First-principles data

| crystal | system | functional | remark | edge a of its 5-atom cell [Å] | edge b of its 5-atom cell [Å] | edge c of its 5-atom cell [Å] |
|---|---|---|---|---|---|---|
| bulk tetragonal KNbO₃ (space group P4mm) | stress tensor σ = 0 | r2SCAN+rVV10 | not checked against measurements | 3.970 | 3.970 | 4.063 |
| bulk tetragonal BaTiO₃ (space group P4mm) | stress tensor σ = 0 | r2SCAN+rVV10 | not checked against measurements | 3.965 | 3.965 | 4.061 |